| compound | case | theory | remark | result |
|---|---|---|---|---|
| fluorinated beta-Ga2O3(010), 11.6 F/nm² | reaction Ga* + pyridine(g) → Ga(py)* (py = pyridine) at a top Ga atom (originally bonded to 3 F and 2 O), cell area 1.37 nm² | HSE06-D3(BJ)//r2SCAN+rVV10 | not checked against measurements; the surface is metastable, as it has a lower form | ligand-uptake reaction energy -2.08 eV |
| the reaction cyclo[C(CHCH3)CHCHCHCH]* + O* → cyclo[C(CHCH2)CHCHCHCH]* + OH* on Ir(111) | - | harmonic transition-state theory on RPBE//rev-vdW-DF2 | a lower path, on which other bonds change too, may exist | 200 °C forward rate constant per site at unit coverages, log10(k/s⁻¹) -2.7; 300 °C forward rate constant per site at unit coverages, log10(k/s⁻¹) 0.1; 400 °C forward rate constant per site at unit coverages, log10(k/s⁻¹) 2.1; log10 of the reverse reaction rate per site in s⁻¹ at unit coverages and 300 °C 2.8 |
| manganese cluster (n = 6) on a graphene support | lowest-energy isomer identified, without surface reaction | rev-vdW-DF2 | the same calculation in r2SCAN+rVV10 missed its lab check; a cluster changed between flat and heaped in this method; the flat form may be barely stable, or a saddle | energy released per atom when isolated adatoms aggregate into the cluster (positive if exothermic) 1.62 eV; detachment energy of one atom to an isolated adatom 2.66 eV; E_bind per atom, free-atom reference (positive = stable) 1.81 eV; dissociation energy into adsorbed 4-atom and 2-atom clusters 3.30 eV; dissociation energy into adsorbed 3-atom and 3-atom clusters 3.41 eV |
| theta-Al2O3 | interstitial sodium atom, in the energetically most favorable arrangement on its migration route | DFT-PBEsol | a rival form or path lies close; not checked against measurements | Ω_rel for q = +1 with EF at the valence-band maximum 12.5 Å^3; relaxation volume for q = +1, EF at the CBM 19.7 Å^3 |
| O(2×1)/Mo(110) with threefold-hollow adsorption at θ_O = 0.5 | O atom (bonded to Ru, and to 3 Mo of the surface; one of 3 alike) of intact adsorbed RuO4, adsorption density 0.89 nm⁻² | r2SCAN ΔSCF on r2SCAN+rVV10 geometries | not checked against measurements; partly dissociated, with a bond stretched by over 18%; at best metastable, as a reacted form is lower; a bond of the surface opens | ΔBE(O 1s) vs. O bonded to Ru in RuO4(g) (adsorbate-free surface work function Φ added) -3.64 eV; initial-state contribution to the O 1s core-level shift relative to O bonded to Ru in gas-phase RuO4, with the work function of the adsorbate-free surface added -0.70 eV; final-state contribution to the O 1s core-level shift relative to O bonded to Ru in gas-phase RuO4, with the work function of the adsorbate-free surface added -2.94 eV |
| the reaction Ru(cymene)(chd)* → Ru(cyclo[CH2CHCHCHCHCH])(cymene)* + H* on Ru(0001) precovered with 10.1 H per nm² | 1.59 nm² cell, chd: 1,3-cyclohexadiene, cymene: p-cymene | optB88-vdW//rev-vdW-DF2 | the same calculation in rev-vdW-DF2 missed its lab check on clean surfaces' barriers; the search may have missed a lower arrangement of the layer; any barrier to entering the layer is left out | transition-state energy relative to the gas-phase reactant -0.78 eV |
| 4H-SiC | vacant carbon site next to an oxygen-on-carbon substitution, polytype: 4H, defect charge: +1, total spin: 1/2, sites: hexagonal C and quasi-cubic C, approx. defect point group: Cs | r2SCAN on HSE06 geometries | - | sum of C atomic spin populations 0.35 electrons; sum of O atomic spin populations 0.00 electrons; sum of Si atomic spin populations 0.65 electrons |
| C in place of one N atom in the top plane of the N-terminated ε-TaN(10-11) surface | - | BEEF-vdW on rescaled rev-vdW-DF2 geometries | the same calculation in rev-vdW-DF2 missed its lab check on pure metals; reference state: run without spin, though it may be magnetic | energy of the impurity at this site relative to the same kind of site 4.8 Å deep (negative means more stable here) 0.95 eV |
| HfSiO4 (amorphous) | - | DD-PBE0 on r2SCAN+rVV10 cells | a learned potential made the glass | calculated band gap including tail states 7.52 eV |
| gas-phase dissociative ionization e⁻ + SiMe2(NEtMe) → SiMe2⁺ + NEtMe + 2 e⁻ | - | PBE0-D3(BJ)//ωB97X-D3(BJ) | not checked against measurements | 0 K thermochemical limit for the reaction 10.50 eV |
| amorphous InGaZnO4 (a-InGaZnO4) | Zn atom (bonded to 5 O; 3.97 Å from the defect) at interstitial H (charge -1; as H on metal; nearest metals Ga at 1.6 Å, Ga at 2.6 Å, In at 2.7 Å, Zn at 2.9 Å and Ga at 3.0 Å) | DFT-r2SCAN | not checked against measurements; a learned potential made the glass; usually not the lowest form at this charge; without the cell's charged background, about 0.2 eV higher per unit of positive charge; with the core hole its sign may differ | initial-state contribution to the Zn 1s binding energy shift from the average over Zn atoms in the defect-free film -0.14 eV; Zn 1s binding energy shift without final-state effects, relative to the same atom in the absence of the defect -0.22 eV |
| gas-phase dissociative electron attachment e⁻ + BMe2(NSi2H6) → BMe2⁻ + NSi2H6 | - | ωB97M-V//ωB97X-D3(BJ) | not checked against measurements | 0 K thermochemical limit for the reaction 5.76 eV |